{"formula": "Zr4SnC2Sb", "sg": "P-6m2", "xc": "DFT (PBEsol)", "DOS near EF (about ±0.2 eV) [states/eV per atom]": 0.483, "VRH shear modulus G [GPa]": 71.80, "Hill-averaged Young's modulus [GPa]": 184.2, "C11 [GPa]": 205.1, "C12 [GPa]": 99.89, "C13 [GPa]": 105.0}
{"formula": "MgVO3", "sg": "Cmcm, no. 63", "case": "Si substitutional on Mg (Si(Mg)), 1 in 6", "xc": "DD-PBE0", "remark": "doubtful", "computed max. energy gap near EF [eV]": 1.698}
{"formula": "TaCo2Al", "sg": "Fm-3m, no. 225", "case": "Sn substitutional on Co (Sn(Co)), 1 in 16", "xc": "HSE06 hybrid DFT", "DOS near EF (about ±0.4 eV) [states/eV per atom]": 0.165, "spin polarization ratio near the Fermi energy [%]": 42.05, "net μ_spin per cell [μB]": 17.15, "largest single-site spin moment (m_max) [μB]": 1.487}
{"formula": "(110) ZrNbO4 surface", "sg": "I4_1md, no. 109", "case": "9.6 Å film", "xc": "DFT (PBEsol)", "computed smallest direct gap [eV]": 0.276}
{"formula": "Cu2ZnAlTe4", "sg": "I-42m, no. 121", "case": "neutral Al-on-Cu antisite (Al(Cu)), 32-atom cell", "xc": "HSE06 hybrid DFT", "DOS near EF (about ±0.4 eV) [states/eV per atom]": 0.261}
{"formula": "Heusler TiNi2Ga", "sg": "Fm-3m", "case": "(110) surface, 8.2 Å film", "xc": "DFT (PBEsol)", "DOS near EF (about ±0.2 eV) [states/eV per atom]": 0.724}
{"formula": "TaMoSi", "sg": "P-62m, no. 189", "case": "Sb substitutional on Si (Sb(Si)) (6-fold site), 1 in 9", "xc": "HISS", "DOS near EF (about ±0.4 eV) [states/eV per atom]": 0.204}
{"formula": "PdAl2", "sg": "Fm-3m", "case": "Ru substituting for Al, 1 in 32", "xc": "HSE06 hybrid DFT", "remark": "doubtful", "energy of substitution [eV]": 2.38}
{"formula": "Ta4V3", "sg": "P6/mmm, no. 191", "case": "neutral Ta vacancy (Vac(Ta)) (15-fold site), 28-atom cell, V-rich", "xc": "TM", "remark": "doubtful: it includes the strain energy of another functional's geometry", "formation enthalpy [eV]": 5.01}
{"formula": "(100) Ni3Cu surface", "sg": "Imm2, no. 44", "case": "7.4 Å film", "xc": "r2SCAN meta-GGA", "surface energy γ [J/m^2]": 2.30}
{"formula": "(10-10) Mg3Pd4Al2 surface", "sg": "P-3m1, no. 164", "case": "11.3 Å film", "xc": "DFT (PBEsol)", "DOS near EF (about ±0.2 eV) [states/eV per atom]": 0.371}
{"formula": "Ti3TaGe2Si6", "sg": "C222, no. 21", "case": "neutral Ge vacancy (V(Ge)), 24-atom cell", "xc": "r2SCAN meta-GGA", "DOS near EF (about ±0.4 eV) [states/eV per atom]": 0.406}
{"formula": "(010) Au4Cu2Zn3 surface", "sg": "C2/m, no. 12", "case": "5.7 Å film", "xc": "PET-MAD-S 1.6 (machine-learned potential)", "surface energy γ [J/m^2]": 1.23}
{"formula": "TaWAu", "sg": "P4/nmm, no. 129", "xc": "r2SCAN+SOC", "DOS near EF (about ±0.2 eV) [states/eV per atom]": 0.634}
{"formula": "TiMo", "sg": "Pmmn", "case": "(010) surface, 7.9 Å film", "xc": "HSE06 hybrid DFT", "remark": "doubtful: it includes the strain energy of another functional's geometry", "surface energy γ [J/m^2]": 2.70}
{"formula": "Fr2Zn2Te3", "sg": "P-1, no. 2", "case": "Sb substitutional on Te (Sb(Te)) (3-fold site), 1 in 15", "xc": "SOGGA", "computed max. energy gap near EF [eV]": 0.667, "computed energy gap between occupied and unoccupied states [eV]": 0.000}
{"formula": "Rb2K2Mg4BiSb3", "sg": "I4mm, no. 107", "xc": "PET-OMAD-S (machine-learned potential)", "VRH shear modulus G [GPa]": 12.71, "Hill-averaged Young's modulus [GPa]": 31.58, "highest Gamma-point phonon wavenumber of the calculated cell [1/cm]": 254.2, "energy relative to the composition-weighted average of RbKMg2Bi2 and RbKMg2Sb2 in their P4mm forms [meV per atom]": 1.028, "Poisson's ratio (Voigt–Reuss–Hill average)": 0.242, "longitudinal sound velocity vl (polycrystalline) [km s⁻¹]": 3.092}
{"formula": "SrSnF6", "sg": "Fm-3m", "xc": "DFT-LDA", "remark": "doubtful", "directional harmonic mean hole mass ⟨1/mh*⟩⁻¹ [m_0]": 5.850}
{"formula": "(110) L21-TiNi2Al surface", "case": "6.2 Å film", "xc": "r2SCAN meta-GGA", "surface energy γ [J/m^2]": 1.97}
{"formula": "(110) HfAuCuZn surface", "sg": "F-43m, no. 216", "case": "4.5 Å film", "xc": "r2SCAN meta-GGA", "avg. NN distance rNN [Å]": 2.660, "film thickness measured between the outermost atomic centers [Å]": 3.005, "shortest interatomic contact [Å]": 2.590}
{"formula": "In3Ga2P4Sb", "sg": "Cm, no. 8", "xc": "MACE-MPA-0 (machine-learned potential)", "lowest zone-center optical phonon frequency (negative if imaginary) [1/cm]": 52.51}
{"formula": "(110) MgIr4 surface", "sg": "I4/m, no. 87", "case": "12.9 Å film", "xc": "DFT-LDA", "DOS near EF (about ±0.2 eV) [states/eV per atom]": 0.858}
{"formula": "CaRh2GaSi", "sg": "P4/nmm, no. 129", "xc": "DFT (PBEsol)", "DOS near EF (about ±0.2 eV) [states/eV per atom]": 0.354, "VRH shear modulus G [GPa]": 47.62, "Hill-averaged Young's modulus [GPa]": 127.8, "C11 [GPa]": 193.3, "C12 [GPa]": 95.00, "C13 [GPa]": 112.6}
{"formula": "NaAuC2", "sg": "P-6m2, no. 187", "xc": "PET-OMAD-S (machine-learned potential)", "C11 [GPa]": 17.28, "C12 [GPa]": 17.66, "C13 [GPa]": 3.06, "C33 [GPa]": 464.3, "C44 [GPa]": 0.82}